We ran r2SCAN+U+rVV10 on Ti3PoCl7 (P3m1, no. 156) and found that its electron density-of-states effective mass is 5.5 m_e, its effective density of states in the conduction band at room temperature is 3.2e+20 cm⁻³, its separation between the lowest conduction band and the next one of the same spin is 0.00 eV, its separation between Ec↑ and Ec↓ is 0.54 eV, its effective mass of a hole (m*h) is 3.0 m_e and its m*_DOS,h is 2.7 m_e. When Zr3NiPt2Zn2Al (Amm2, no. 38) is calculated with r2SCAN, the C11 is 183 GPa, the C12 is 136 GPa, the C13 is 138 GPa, the C22 is 231 GPa, the C23 is 108 GPa and the C33 is 226 GPa. When ZnIn8Bi2 (Immm, no. 71) is calculated with r2SCAN, the average Bader volume per Zn atom is 19.6 Å3, the average Bader volume per In atom is 26.7 Å3 and the average Bader volume per Bi atom is 34.5 Å3. When BaAg2AlS4 (I222, no. 23) is calculated with r2SCAN, the σ_abs/V for a small spherical nanoparticle in water at λ = 400–700 nm is 4.6 μm²/μm³ and the σ_abs/V for a small spherical nanoparticle in water at λ = 700–1350 nm is 10 μm²/μm³. We ran r2SCAN on LaAgIn2 (Cmcm, no. 63) and found that its V/N is 25.2 Å^3/atom. We ran r2SCAN+U on Tl2Cu(SeO4)2·6H2O Tutton's salt and found that its Tl 6s orbital occupancy per atom is 2.0, its occupied Tl 6s band centre relative to the VBM is -2.37 eV, its Tl 6p orbital occupancy per atom is 0.5, its occupied Tl 6p band centre relative to the VBM is -2.51 eV, its Cu 3d orbital occupancy per atom is 9.2 and its occupied Cu 3d band centre relative to the VBM is -3.12 eV. When Ag3ScSb3Se8 (R-3m) is calculated with r2SCAN, the interband imaginary permittivity ε″ at 3 eV is 23 and the interband imaginary permittivity ε″ at 5 eV is 6.1. When CaCd3(CO3)4 (R32, no. 155) is calculated with r2SCAN, the ΔE_hull is 26 meV atom⁻¹, the cohesive energy is 5.20 eV per atom and the crystal density is 4.27 g/cm^3. When Ir2Cu (P-3m1, no. 164) is calculated with r2SCAN, the (ρλ)_max (worst transport axis) is 6.52 ×10⁻¹⁶ Ω m². When Ta2WRh (P4/mmm, no. 123) is calculated with r2SCAN, the σ_abs/V for a small spherical nanoparticle in water at λ = 400–700 nm is 10 μm²/μm³ and the σ_abs/V for a small spherical nanoparticle in water at λ = 700–1350 nm is 3.5 μm²/μm³. We ran r2SCAN on Sr2Ag9In3 (Cmcm, no. 63) and found that its plasma frequency ωp is 3.73 eV, its rms band velocity at the Fermi level is 5.85 ×10⁵ m/s, its interconnect figure of merit ρλ is 22.3 ×10⁻¹⁶ Ω m², its smallest intraband plasma frequency is 3.54 eV, its maximum plasma frequency is 3.87 eV and its product of resistivity and electron mean free path along the most favourable axis is 20.9 ×10⁻¹⁶ Ω m². When Sr2AgBi (P4/mmm) is calculated with r2SCAN+rVV10, the average Bader volume per Sr atom is 21.1 Å3, the average Bader volume per Ag atom is 37.2 Å3 and the average Bader volume per Bi atom is 47.4 Å3.